DFT results

At the PBE level, BaCaZr₂O₆ (Amm2) (remark: doubtful) shows an average distance from the Ca site to its first coordination shell of 2.309 Å.
According to PBEsol, Ca2TeSeO6 (Pm) has an average distance from the Ca site to its first coordination shell of 2.588 Å.